According to DD-RSH-CAM, palladium substituting for aluminum (Pd_Al) in rhombohedral perovskite lanthanum aluminate has a highest stable defect charge state of 1 e and a minimum stable charge state of -3 e. According to r2SCAN with HSE06 band edges, scandium substituting for boron (Sc_B) in zinc-blende boron nitride has a highest stable defect charge state of 1 e and a minimum stable charge state of 0.00 e. According to HSE06 hybrid DFT, calcium substituting for yttrium (Ca_Y) in YAG (YAG) in #230 (remark: a lower state may be missing; a further charge may be stable; not checked against measurements) has a highest stable defect charge state of 1 e and a minimum stable charge state of -1 e. According to DD-RSH-CAM, tungsten at an interstitial site (W_i) in magnesium aluminate spinel in #227 (remark: a lower state may be missing; the guest may have taken a host atom's site; a further charge may be stable; this method missed its lab check) has a highest stable defect charge state of 6 e. According to DD-RSH-CAM, platinum substituting for gallium (Pt_Ga) in ordered Ga0.75Al0.25P in #215 (ordered alloy) has a highest stable defect charge state of 1 e. At the HSE06 hybrid DFT level, zinc at an interstitial site (Zn_i) in BiSbTe3 in #10 (ordered alloy) (remark: a further charge may be stable; a lower state may be missing; this method missed its lab check) shows a highest stable defect charge state of 2 e and a minimum stable charge state of 0.00 e. At the DD-RSH-CAM level, Mn on B's site in zinc-blende BP in F-43m (remark: this method missed its lab check) shows a highest stable defect charge state of 1 e and a minimum stable charge state of -1 e. At the HSE06 hybrid DFT level, copper at an interstitial site (Cu_i) in ordered Mg0.125Zn0.875Se in #216 (ordered alloy) (remark: a lower state may be missing; this method missed its lab check) shows a highest stable defect charge state of 1 e and a minimum stable charge state of 0.00 e. At the HSE06 hybrid DFT level, Ta on Al's site in Al8SbAs7 in F-43m (an ordered alloy, on the 16e site with 4 As neighbours at a mean 2.48 Å) (remark: a charge may not be stable) shows a highest stable defect charge state of 2 e. At the HSE06 hybrid DFT level, boron substituting for phosphorus (B_P) in ordered In0.5Al0.5P in #115 shows a highest stable defect charge state of 0.00 e and a minimum stable charge state of -2 e. At the DD-RSH-CAM level, boron substituting for oxygen (B_O) in zirconium silicate (ZrSiO4) in #141 (remark: a further charge may be stable) shows a highest stable defect charge state of 5 e. At the r2SCAN+rVV10 with HSE06 band edges level, antimony substituting for lead (Sb_Pb) in rock-salt lead selenide (remark: a further charge may be stable; this method missed its lab check) shows a highest stable defect charge state of 1 e and a minimum stable charge state of 0.00 e. According to HSE06 hybrid DFT, argon at an interstitial site (Ar_i) in ordered In0.25Al0.75As in #215 (ordered alloy) (remark: the carriers may be the host's own; a lower state may be missing; a charge may not be stable; this method missed its lab check) has a highest stable defect charge state of 2 e and a minimum stable charge state of 0.00 e. According to r2SCAN with HSE06 band edges, interstitial Au in zinc-blende ZnSe in F-43m (remark: a lower state may be missing; a further charge may be stable) has a highest stable defect charge state of 1 e and a minimum stable charge state of 0.00 e. At the DD-RSH-CAM level, Be on Al's site in luzonite Ga3AlAs4 in P-43m (an ordered alloy) (remark: this method missed its lab check) shows a highest stable defect charge state of 0.00 e and a minimum stable charge state of -1 e. At the HSE06 hybrid DFT level, niobium substituting for aluminum (Nb_Al) in ordered In0.75Al0.25As in #215 (ordered alloy) (remark: a charge may not be stable) shows a highest stable defect charge state of 2 e.